Computed values

1. [Sn(C5H7O2)(OH)(H2O)] in aqueous solution, distorted seesaw, singlet, ligand bound by 2 carbonyl O; ligand, in any protonation state: acetylacetonate: ωB97M-V/SMD//B3LYP-D4 with no outer waters intrinsic atomic orbital charge on Sn 1.08 e, intrinsic atomic orbital charge on the acetylacetonate ligand -0.51 e, intrinsic atomic orbital charge on the water ligand 0.06 e, intrinsic atomic orbital charge on the hydroxide ligand -0.62 e, intrinsic atomic orbital charge on the most positive H 0.417 e